DFT results

At the r²SCAN level, Ca₂AlTiSi₂O₉F (P1) shows a position of the strongest infrared absorption band of 823 cm-1, an integrated molar absorption coefficient of the strongest IR band of 1835 km/mol, a total infrared intensity of 13877 km/mol and an ωLO,max of 1029 cm-1.
According to r²SCAN + SOC, YSc₅N₆ (C2/m) (remark: The undoped crystal's own electrons and holes change the coefficient by 10 μV/K or more up to 10¹⁹ per cm³ at 600 K and up to 10²⁰ at 900 K, and the second set's often at heavier doping and lower temperature too. Those values, of which some even have their sign reversed, hang on the gap, and on giving electrons and holes the same relaxation time. r2SCAN usually makes a gap too narrow. HSE06 gives these bands a gap of 0.94 eV) has a Seebeck coefficient S of the undoped material in its most conductive direction at room temperature of -293 uV/K, a Seebeck coefficient S of the undoped material in its most conductive direction at 600 K of -150 uV/K, a Seebeck coefficient S of the undoped material in its most conductive direction at 900 K of -107 uV/K, an intrinsic S at room temperature along the principal axis with the second-largest σ of -287 uV/K, an intrinsic S at T = 600 K along the principal axis with the second-largest σ of -146 uV/K and an intrinsic S at T = 900 K along the principal axis with the second-largest σ of -102 uV/K.
At the r²SCAN+U level, Ni₃Cr₂O₈ (C222₁) (at a temperature of 600 K) shows a cubic anharmonic force as a percentage of the harmonic force at classical thermal displacements of 24, a four-phonon percentage of the total scattering rate of heat-carrying phonons of 6 and a coherences' conductivity κC as a percentage of total lattice thermal conductivity of 13.
According to r²SCAN, Mn₂RhSe₄ (Cm) (at a temperature of 300 K) (remark: metallic, and in good metals electrons carry most of the heat; the lattice part leaves out scattering by electrons, so may be too high) has a κph of 1.8 W/m-K, a κ_lat without phonon-isotope scattering of 1.8 W/m-K, a phonon thermal conductivity for a grain size of 100 nm of 1.4 W/m-K, a thermal diffusivity of the lattice of 0.89 mm²/s, a volumetric specific heat at constant volume of 1.97 MJ/(m³ K) and a specific-heat-weighted anharmonic phonon linewidth in percent of frequency of 2.8.
At the r²SCAN + SOC level, electrons in stannite Cu2ZnSiS4 (I-42m) shows a max. power factor/τ (Seebeck magnitude ≥ 100 μV/K, T = 300 K) of 2.0 ×10¹⁰ W/(m K² s) and a max. power factor/τ (Seebeck magnitude ≥ 100 μV/K, T = 600 K) of 10 ×10¹⁰ W/(m K² s).
At the r²SCAN level, lacunar spinel GaMo₄Se₈ shows a dNN(Ga–Se) of 2.42 Å and a dNN(Mo–Se) of 2.46 Å.
According to r²SCAN, YScZn₂Sn₂ (P6₃/mmc) has a temperature coefficient of resistivity at room temperature of 0.36 % per K, an electrical resistivity at 77 K of 4.4 μΩ-cm, a resistivity of a 8 nm nanowire along the most favorable of the three axes at room temperature of 61 μΩ-cm, a current-weighted electron mean free path at room temperature of 19 nm, a Drude momentum relaxation time at room temperature of 34 fs and an electron thermal conductivity ke at room temperature (WF law) of 27 W/m-K.
At the r²SCAN level, HfSnO₄ (I4̄m2) shows a static εr of 10.1.
According to r²SCAN + SOC, electrons as charge carriers in proustite Ag₃AsS₃ has a Seebeck coefficient S at T = 900 K and doping concentration 1e+18 cm⁻³ of -698 uV/K, a Seebeck coefficient S at T = 900 K and doping concentration 1e+19 cm⁻³ of -501 uV/K, a Seebeck coefficient S at T = 900 K and doping concentration 1e+20 cm⁻³ of -306 uV/K and a Seebeck coefficient S at T = 900 K and doping concentration 1e+21 cm⁻³ of -126 uV/K.
According to r²SCAN, cubic spinel AgIn₅S₈ (F4̄3m) has a high-frequency relative permittivity of 7.06, a lattice contribution to the static dielectric constant of 6.09, a refr. index of 2.66, a refractive index anisotropy (Δn) of 0.000, an electronic zero-frequency reflectivity R(0) of 0.205 and an electronic polarizability of 51.4 Å³ per formula unit.
According to r²SCAN+rVV10, anti-Th3P4-type Pr₄Bi₃ has an average phonon frequency of the Pr atoms of 90 cm-1 and an average phonon frequency of the Bi atoms of 79 cm-1.
According to r²SCAN, La3ZnAlS7 (P63) (at 600 K) has a median mean free path of heat carriers of 16 nm, a median heat-carrier speed of 2.3 km s⁻¹ and a median lifetime of the phonons responsible for heat conduction of 7.0 ps.